DFT results

crystal & symmetry & case & theory & result \\
\hline
Ta$_{2}$AlC & P6$_{3}$/mmc & H trapped at a vacancy of Al, H at a site neighboring 3 Ta & r2SCAN & shortest H-Ta distance 2.01 Å; distance of H from the nearest ideal Al site (a vacated one) 1.30 Å \\
tantalum heminitride & P-31m & migration of the H interstitial, H adjacent to 3 Ta and 1 N at the highest saddle for diffusion parallel to the (001) plane & r2SCAN & shortest H-Ta distance 1.81 Å; shortest H-N distance 2.27 Å; distance of H from the nearest ideal Ta site 1.67 Å; length of H's hop 1.78 Å \\
TaN & P-62m & interstitial H, most stable site, H next to 4 Ta and 6 N & r2SCAN & shortest H-Ta distance 1.94 Å; shortest H-N distance 2.31 Å; distance of H from the nearest ideal Ta site 1.90 Å \\